compound	symmetry	case	method	remark	result
ScInAlN3	Imm2	(010) surface, 4.5 Å film	MACE-MPA-0 (machine-learned potential)	-	specific surface energy 0.81 J m⁻²
ordered Zn0.5Cd0.5O	-	(110)-oriented film, ~9 Å thick ({100} of the parent cubic lattice), outermost Cd replaced by Ca	r2SCAN	-	conduction band minimum below the vacuum level 3.18 eV
ordered AlTe0.5Se0.5	-	aluminum-site lead (PbAl) (next to 1 Al and 3 Te) in a sheet, 1 of 18 replaced	PET-OMat-S (machine-learned potential)	-	substitutional energy 1.09 eV
hexagonal CuNa2S4Ti	P-6m2	sulfur-site chlorine (ClS) (next to 3 Ti), doped with 6.25% chlorine	PBEsol	-	DOS within ~0.4 eV of EF 0.494 states/eV per atom
orthorhombic Fe3Ni	Cmmm	-	PBEsol	-	Fermi velocity averaged over the Fermi surface 2.871 10⁵ m/s; largest atomic spin magnetic moment 2.494 Bohr magnetons
SnGeSe2	Pmc21	sheet, 4 layers	HSE06@PBE	doubtful: the step to a band edge, which was taken from another method's bands, may not hold here	conduction band minimum below the vacuum level 4.44 eV
hexagonal GaIn2O6Sc	P-6m2	-	PBE	-	lowest zone-centre optic mode frequency (negative when imaginary) 75.45 cm^-1; one-third of the trace of the high-frequency dielectric tensor 4.676; n∞ (orientational average) 2.163
monoclinic GeS2Se2Sn	P2/m	atomically thin sheet, 2-layer	r2SCAN+D3(BJ)	-	E_vac − E_VBM 6.03 eV
monoclinic Li2MoO4V	C2/m	-	PBEsol	without LO-TO splitting	highest Γ-point phonon frequency 648 cm^-1
triclinic Al3Zn2	P-1	-	PBEsol	-	lattice constant a 2.769 Å; lattice constant b 4.899 Å; unit cell dimension c 6.210 Å; volumetric mass density 4.519 g/cm³; ⟨dNN⟩ 2.755 Å; mean interatomic distance between zinc and its 12 nearest neighbouring atoms 2.797 Å
rhombohedral BiBr6Sb	R3	atomically thin sheet, 2-layer	PET-OMAD-S+D3(BJ) (machine-learned potential)	-	energy of cleavage 0.30 J m⁻²
C15 Laves phase BaPd2	-	neutral vacancy on the palladium sublattice (VPd), Ba-rich environment, 24 atoms per supercell	LDA	doubtful: it includes the strain energy of another functional's geometry	ΔEf 0.84 eV